Calculated properties

unsupported (011) nanosheet comprising 5 cationic layers of orthorhombic Pbcn-Hf<sub>0.5</sub>Zr<sub>0.5</sub>O<sub>2</sub>, orientation given in the axes of a 4.9 × 5.7 × 5.2 Å cell, Hf planes alternating with Zr planes, both faces clean by r2SCAN+rVV10 (remark: not checked against measurements; it may have no barrier to the lower form; only metastable) → surface energy γ (mean of both faces) 2.0 J/m^2, energy difference E − E<sub>m</sub> (m: bulk monoclinic P21/c phase) 1099.4 meV per cation, ΔE above the lowest-energy configuration found for the same film 35 meV per cation, magnitude of the vacuum-level step across the film 0.29 eV
slab model of the monoclinic ZrO<sub>2</sub> (-111) surface (P21/c, free-standing, 5 cation layers), per face and per 44 Å² cell: 1 O exchanged, each for 2 Cl by one-shot HSE06 on r2SCAN+rVV10 orbitals and geometries (remark: not checked against measurements) → surface energy γ (mean of both faces, relative to the crystal and free HCl and H2O at 0 K) 0.4 J/m^2, formation energy relative to bulk monoclinic P21/c and gas-phase HCl and H<sub>2</sub>O at 0 K 103.4 meV per cation, oxygen-to-chlorine substitution energy of the bare film per O replaced by 2 Cl (reactant HCl, byproduct H<sub>2</sub>O, negative if favorable) -1.857 eV, Δ(E<sub>vac</sub> − E<sub>VBM</sub>) relative to the bare film (bulk VBM, mean of the two faces) 0.91 eV
slab model of the monoclinic HfO<sub>2</sub> (001) surface (P21/c, free-standing, 6 cation layers), per face and per 26 Å² cell: 1 O exchanged, each for 2 F by r2SCAN+rVV10 (remark: not checked against measurements) → surface energy γ (mean of both faces, relative to the crystal and free HF and H2O at 0 K) 0.2 J/m^2, formation energy relative to bulk monoclinic P21/c and gas-phase HF and H<sub>2</sub>O at 0 K 50.3 meV per cation, oxygen-to-fluorine substitution energy of the bare film per O replaced by 2 F (reactant HF, byproduct H<sub>2</sub>O, negative if favorable) -3.044 eV, magnitude of the vacuum-level step across the film 0.00 eV, Δ(E<sub>vac</sub> − E<sub>VBM</sub>) relative to the bare film (bulk VBM, mean of the two faces) -0.09 eV